Calculated properties

AgF₂ (silver(II) fluoride), (010) surface slab, thickness ~11 Å, Br replacing the outermost F atoms | optB88-vdW (remark: doubtful) | density of states within about 0.2 eV of the Fermi level 0.565 states/eV per atom
cubic CuInSn in F4̄3m | GAM | density of states within about 0.2 eV of the Fermi level 0.358 states/eV per atom | mean Fermi velocity 11.54 10⁵ m/s
La2BiTe in R-3m, (11-20) surface, 6.9 Å film | HSE06 | density of states within about 0.2 eV of the Fermi level 0.349 states/eV per atom
orthorhombic ZrCoSi in Pnma, (001) slab, 17.6 Å thick | PBEsol | density of states within about 0.2 eV of the Fermi level 0.808 states/eV per atom
tetragonal Nb₅SiAs₂ in I4/mcm, (101) slab, 11.4 Å thick | TM | density of states within about 0.2 eV of the Fermi level 0.598 states/eV per atom
hexagonal MnCuGa in P6̄m2, (112̄0) slab, 4.1 Å thick | HSEsol | density of states within about 0.2 eV of the Fermi level 0.432 states/eV per atom | spin polarisation near the Fermi level -38.46 % | largest spin moment on one atom 4.170 μB
HfZrTi2N4 in P4mm | MS-B86bl | density of states within about 0.2 eV of the Fermi level 0.387 states/eV per atom
rhombohedral LaFeSi₂ in R3̄m, (112̄0) slab, 7.8 Å thick | PBEsol (remark: doubtful) | density of states within about 0.2 eV of the Fermi level 0.851 states/eV per atom | spin polarisation near the Fermi level -2.34 % | largest spin moment on one atom 1.923 μB
MgRuRhSi in F-43m, (110) surface, 10.5 Å film | r2SCAN | density of states within about 0.2 eV of the Fermi level 0.424 states/eV per atom
orthorhombic Hf₂NbAl in Cmcm, (010) slab, 9.9 Å thick | HSEsol | density of states within about 0.2 eV of the Fermi level 0.911 states/eV per atom
YSc2ZrSb2 in I4mm, (100) surface, 6.2 Å film | PBEsol | density of states within about 0.2 eV of the Fermi level 1.175 states/eV per atom
monoclinic TaMoS₃Te in P2/m, two-dimensional (2D) nanosheet, 1 ML | MS0 | density of states within about 0.2 eV of the Fermi level 0.506 states/eV per atom
tetragonal La₂Rh₂Au in P4/mbm, (100) slab, 3.7 Å thick | N12 | density of states within about 0.2 eV of the Fermi level 0.695 states/eV per atom
TaNiTe2 in Pmna, sheet, 2 layers | vdW-DF-C09 | density of states within about 0.2 eV of the Fermi level 0.494 states/eV per atom
orthorhombic Ti₃Nb in Amm2, (010) slab, 4.7 Å thick | r2SCAN | density of states within about 0.2 eV of the Fermi level 1.629 states/eV per atom
monoclinic PtNb₂Te₆ in C2/m | r2SCAN | density of states within about 0.2 eV of the Fermi level 0.253 states/eV per atom
monoclinic Sr₂ZnGa₂ in C2/m | HSE12 | density of states within about 0.2 eV of the Fermi level 0.430 states/eV per atom
orthorhombic Ta₅WMo₆ in Immm, (001) slab, 6.8 Å thick | r2SCAN | density of states within about 0.2 eV of the Fermi level 1.048 states/eV per atom
Hf2Co6B in Fm-3m | N12 | density of states within about 0.2 eV of the Fermi level 0.701 states/eV per atom | spin polarisation near the Fermi level -16.87 % | largest spin moment on one atom 0.490 μB
rhombohedral MnPdS₂ in R3̄m | HSE06 | density of states within about 0.2 eV of the Fermi level 0.250 states/eV per atom | spin polarisation near the Fermi level 95.85 % | largest spin moment on one atom 3.713 μB
orthorhombic Au₂Zn₃ in Fdd2, (100) slab, 6.9 Å thick | AM05 | density of states within about 0.2 eV of the Fermi level 0.246 states/eV per atom
Rh2AgGa2 in P4/mbm, (100) surface, 10.6 Å film | r2SCAN | density of states within about 0.2 eV of the Fermi level 0.431 states/eV per atom
rhombohedral Ta₃CSe₃ in R3̄, two-dimensional (2D) nanosheet, 1 ML | r2SCAN (remark: doubtful: the average over energy may be far from the value at the Fermi level itself, and can even change the other way) | density of states within about 0.2 eV of the Fermi level 0.361 states/eV per atom
Rh₄Pt₅, (110) surface slab, slab thickness ca. 12 Å, Miller indices {100} in the underlying cubic lattice, Ir substitution at the outermost Pt positions | MS1 | density of states within about 0.2 eV of the Fermi level 1.427 states/eV per atom
B19 WIr in Pmma | HSE06 | density of states within about 0.2 eV of the Fermi level 0.494 states/eV per atom | mean Fermi velocity 6.997 10⁵ m/s
AuCu3-type USn₃, (111) slab, 10.5 Å thick | HSE06 (remark: not the ground state) | density of states within about 0.2 eV of the Fermi level 0.596 states/eV per atom
hexagonal TaFeGe in P6̄2m, (101̄0) slab, 10.7 Å thick | r2SCAN | density of states within about 0.2 eV of the Fermi level 0.603 states/eV per atom | spin polarisation near the Fermi level -2.58 % | largest spin moment on one atom 2.887 μB
Sc3VRu4 in P4/mmm, (110) surface, 8.8 Å film | HSE06 | density of states within about 0.2 eV of the Fermi level 0.546 states/eV per atom
tetragonal SrMnNiGe₂ in I4̄m2, (100) slab, 4.1 Å thick | HSE12s | density of states within about 0.2 eV of the Fermi level 0.273 states/eV per atom | spin polarisation near the Fermi level 99.63 % | largest spin moment on one atom 4.313 μB
PtBi2Se in R-3m, (11-20) surface, 5.9 Å film | HISS | density of states within about 0.2 eV of the Fermi level 0.399 states/eV per atom
tetragonal CrIr₄ in I4/m | HSE06 | density of states within about 0.2 eV of the Fermi level 0.700 states/eV per atom
monoclinic Ca₄PtAu in C2/c, (001) slab, 8.2 Å thick | WC | density of states within about 0.2 eV of the Fermi level 0.538 states/eV per atom